Computed values

Within r2SCAN+rVV10, CaLa4Se5 in I4/m, tetragonal is found to have an absorption of a small sphere in water (400 to 700 nm) of 23 μm²/μm³ and an absorption of a small sphere in water (700 to 1350 nm) of 28 μm²/μm³. ordered Mg0.5Zn4.5Ag in P6/mmm, hexagonal was studied in r2SCAN, where its absorption of a small sphere in water (400 to 700 nm) equals 6.8 μm²/μm³ and its absorption of a small sphere in water (700 to 1350 nm) equals 2.3 μm²/μm³.